First-principles data

| Compound | Symmetry | System | Method | Remark | Result |
|---|---|---|---|---|---|
| Pd₅Ni(101̄0) slab | No. 155 | 6.7 Å thick film | DFT-r2SCAN | - | γ_surf 1.66 J m⁻² |
| Al₃PAsSb | No. 20 | neutral Pᵢ center, 24-atom simulation cell | DFT-r2SCAN | - | maximum change in position of a host atom 1.104 Å |
| GeSiC | I-4m2 | (100) surface, 6.6 Å film | DFT-HSE06 | doubtful | electron work function 4.48 eV |
| BaYAgTe₃ | No. 63 | As_{Te} center (3-fold site), 1 of 18 replaced | DFT-PBEsol | doubtful | substitution energy E_sub 1.40 eV |
| HfTiGe | I4/mmm | - | DFT-r2SCAN | - | formation energy -0.73 eV/atom |
| TiNH | No. 129 | - | MS0 | - | average DOS within approximately ±0.4 eV of the Fermi level 0.174 states/eV per atom |
| FeSn₄ | No. 124 | - | DFT-PBEsol | doubtful | average DOS within approximately ±0.2 eV of the Fermi level 0.446 states/eV per atom |
| CoNi₄ | No. 12 | - | MEAM (force field) | - | Hill shear modulus 92.88 GPa; VRH Young's modulus 241.1 GPa; polycrystalline Poisson's ratio ν (Hill average) 0.298; polycrystalline P-wave velocity 6.021 km s⁻¹; transverse wave speed cT in a polycrystalline solid 3.232 km s⁻¹; Debye temperature from elastic constants 483.6 K |
| La₅Rh₂Ge | No. 69 | Ga_{Ge} center, 1 of 4 replaced | DFT-HSE06 | doubtful: it includes the strain energy of another functional's geometry | substitution energy E_sub 0.74 eV |
| B2 MnPd | No. 221 | Cr_{Mn} center, 1 of 16 replaced | DFT-r2SCAN | - | substitution energy E_sub 0.83 eV |
| TiCu₂Ni₃ | No. 44 | - | SevenNet-l3i5 (machine-learned potential) | - | formation energy -0.19 eV/atom |
| ScMn₂C₂ | No. 70 | - | DFT (LDA) | doubtful: it includes the strain energy of another functional's geometry | formation energy -0.43 eV/atom |